When a (001)-oriented surface of Pd₂Au₅Ag₂ (space group C2/m, monoclinic) (8.1 Å thin film) is calculated with r2SCAN (remark: doubtful), the density of states within about 0.2 eV of the Fermi level is 0.243 states/eV per atom.
When a (100)-oriented surface of TiIrZn₂ (space group P2₁/m, monoclinic) (9.9 Å thin film) is calculated with rVV10, the density of states within about 0.2 eV of the Fermi level is 0.647 states/eV per atom.